mBJ run on orthorhombic Ca3Mn2O7 [Cmc21], +3% uniaxial deformation along [001], cell otherwise fixed finished: net moment = 0.5 μB/atom
PBE+U run on orthorhombic Eu3Zn4Si4 [Immm] finished: net moment = 2.0 μB/atom
PBE run on ZrMn6Sn4Ge2 [P6/mmm] finished: net moment = 0.0 μB/atom
PBEsol run on MoCo [R-3m] finished: net moment = 0.0 μB/atom